DFT results

crystal & symmetry & method & r2SCAN Sommerfeld coefficient [mJ/(mol K²)] \\
\hline
Ti3Nb2CN4 & R-3m & r2SCAN with the coupling to phonons & 19.94 \\
Zr2O3 & P-4m2 & r2SCAN with the coupling to phonons & 2.15 \\
CrB-type ScSi & Cmcm, No. 63 & r2SCAN with the coupling to phonons & 2.86 \\
Zr7N6H2 & R-3m & r2SCAN with the coupling to phonons & 17.25 \\
C3Nb2Zr & P-3m1, No. 164 & r2SCAN with the coupling to phonons & 7.38 \\
C3ScW2 & R-3m, No. 166 & r2SCAN with the coupling to phonons & 13.57 \\
S4TaTi3 & P-6m2, No. 187 & r2SCAN with the coupling to phonons & 12.04 \\
BeNiSi & F-43m, No. 216 & r2SCAN with the coupling to phonons & 5.55 \\
PaRu2Y2 & C2/c, No. 15 & r2SCAN with the coupling to phonons & 32.23 \\
RhSnZr & P-62c, No. 190 & r2SCAN with the coupling to phonons & 4.33 \\
Au2In3 & P6_3/mmc, No. 194 & r2SCAN with the coupling to phonons & 6.52 \\
N5NbTi4 & I4/m, No. 87 & r2SCAN with the coupling to phonons & 15.59 \\